Calculated properties

A lead atom occupying a gallium lattice site in Mg2RhGa in P63/mmc, #194 (1/8 substitution) was studied in hybrid DFT (HSE06) (remark: doubtful: it includes the strain energy of another functional's geometry), where its substitution energy equals 0.92 eV.
Si substituting for Al in Y3ZnAl2 in P4/mmm (1 in 8) was studied in WC (remark: doubtful: it includes the strain energy of another functional's geometry), where its substitution energy equals -0.31 eV.
Within r2SCAN+SOC, a phosphorus atom occupying a bismuth lattice site in NiBiTe in P3m1, #156 (1/9 substitution) (remark: doubtful: it includes the strain energy of another functional's geometry) is found to have a substitution energy of 0.15 eV.
A scandium atom occupying a zirconium lattice site in Zr3O in P6322, #182 (1/18 substitution) was studied in DFT (PBEsol), where its substitution energy equals -0.10 eV.
Within hybrid DFT (HSE06), Si substituting for Ge (site 2 of 2) in CdZnGe2As4 in I-4 (1 in 8) (remark: doubtful: it includes the strain energy of another functional's geometry) is found to have a substitution energy of -0.15 eV.
Within DFT (r2SCAN), Rh substituting for Cr in L12 CrPt3 in Pm-3m (1 in 8) (remark: doubtful) is found to have a substitution energy of 1.47 eV.
Within DFT (r2SCAN), Ga substituting for Sn in CaZnSn in F-43m (1 in 8) is found to have a substitution energy of 0.68 eV.
Within LAK, a mercury atom occupying a gallium lattice site (site 1 of 3) in InGa3Te3Se in P3m1, #156 (1/12 substitution) (remark: doubtful: it includes the strain energy of another functional's geometry) is found to have a substitution energy of 1.65 eV.
A fluorine atom occupying a nitrogen lattice site in TiZrCN in R3m, #160 (1/7 substitution) was studied in DFT (PBEsol), where its substitution energy equals -0.74 eV.
Within r2SCAN-L, a gold atom occupying a nickel lattice site in CaNi2Cu4 in I4/mmm, #139 (1/8 substitution) (remark: doubtful: it includes the strain energy of another functional's geometry) is found to have a substitution energy of -0.38 eV.
Within DFT (PBEsol), an indium atom occupying a silver lattice site (11-fold site) in YAg6Al4 in P-6m2, #187 (1/18 substitution) is found to have a substitution energy of 0.32 eV.
O substituting for N in Y9In3N2 in P-3m1 (1 in 4) was studied in SevenNet-0 (machine-learned potential), where its substitution energy equals -1.95 eV.
In substituting for Ga in Ga2Al2AsSb3 in P-4m2 (1 in 8) was studied in BEEF-vdW, where its substitution energy equals 0.20 eV.
A cobalt atom occupying a zirconium lattice site in AlB2-type zirconium diboride (1/8 substitution) was studied in hybrid DFT (HSE06) (remark: doubtful: it includes the strain energy of another functional's geometry), where its substitution energy equals 4.34 eV.
Within DFT (r2SCAN), a gold atom occupying a zinc lattice site (site 2 of 6) in MgZn6Se5Te2 in R3m, #160 (1/18 substitution) is found to have a substitution energy of 1.59 eV.
Within r2SCAN+rVV10, Bi substituting for Si in hexagonal WSi2 in P6222 (1 in 18) is found to have a substitution energy of 5.21 eV.
A chlorine atom occupying a bromine lattice site in vacancy-ordered double perovskite cesium hexabromotellurate in Fm-3m, #225 (1/24 substitution) was studied in hybrid DFT (HSE06), where its substitution energy equals -0.20 eV.
Within DFT-LDA, a cadmium atom occupying a magnesium lattice site in MgY4Ga3 in P4/mmm, #123 (1/4 substitution) (remark: doubtful: it includes the strain energy of another functional's geometry) is found to have a substitution energy of -0.62 eV.
Br substituting for Se in Cd2SnSe4 in I-42m (1 in 20) was studied in MACE-MPA-0 (machine-learned potential), where its substitution energy equals -0.42 eV.
A calcium atom occupying a potassium lattice site (site 1 of 2) in dipotassium diselenide in P-62m, #189 (1/18 substitution) was studied in DFT (PBEsol) (remark: doubtful), where its substitution energy equals -1.66 eV.
Within PET-MAD-S 1.6 (machine-learned potential), Se substituting for P in MgHgSn2P4 in I-4 (1 in 16) is found to have a substitution energy of -0.62 eV.
A hafnium atom occupying a tantalum lattice site in TaIrCoAl in P4mm, #99 (1/8 substitution) was studied in hybrid DFT (HSE06), where its substitution energy equals -0.21 eV.
Within DFT (r2SCAN), a gold atom occupying a zinc lattice site (next to 8 Y and 6 Zn) in Y6RhZn5 in C2/m, #12 (1/15 substitution) is found to have a substitution energy of -1.02 eV.
Within DFT (r2SCAN), a chlorine atom occupying a selenium lattice site (next to 1 Si and 1 Sn) in SnGe2SiSe8 in P2, #3 (1/16 substitution) is found to have a substitution energy of -0.10 eV.
Within hybrid DFT (HSE06), a boron atom occupying a beryllium lattice site in BeCdSe2 in I-42d, #122 (1/8 substitution) (remark: doubtful: it includes the strain energy of another functional's geometry) is found to have a substitution energy of 4.00 eV.
Within DFT (r2SCAN), a tungsten atom occupying a vanadium lattice site in Y2VIr3 in R-3m, #166 (1/4 substitution) is found to have a substitution energy of 0.66 eV.
Within PET-OMAD-S (machine-learned potential), a gallium atom occupying a zinc lattice site (site 1 of 2) in Ti12AgZn3 in P4/mmm, #123 (1/6 substitution) is found to have a substitution energy of -0.91 eV.
Within hybrid DFT (HSE06), a lead atom occupying an aluminum lattice site in GaAl2BP4 in Amm2, #38 (1/8 substitution) (remark: doubtful: it includes the strain energy of another functional's geometry) is found to have a substitution energy of 3.16 eV.
A chlorine atom occupying a sulfur lattice site (next to 1 Hf, 1 Sn and 1 Zr) in HfZrSn2S8 in C2/m, #12 (1/32 substitution) was studied in r2SCAN+D3(BJ) (remark: doubtful: it includes the strain energy of another functional's geometry), where its substitution energy equals -1.04 eV.
Within DFT (PBEsol), an indium atom occupying a copper lattice site in L10 AuCu (1/16 substitution) (remark: doubtful: it relaxed to a cell whose proportions differ from the given one's by over 8%) is found to have a substitution energy of -0.01 eV.
Within hybrid DFT (HSE06), an aluminum atom occupying a lead lattice site in lead(IV) oxide in Pnma, #62 (1/8 substitution) (remark: doubtful: it includes the strain energy of another functional's geometry) is found to have a substitution energy of -2.48 eV.
A tantalum atom occupying a scandium lattice site in YScPd in P31m, #157 (1/9 substitution) was studied in r2SCAN+SOC (remark: doubtful: it includes the strain energy of another functional's geometry), where its substitution energy equals 1.34 eV.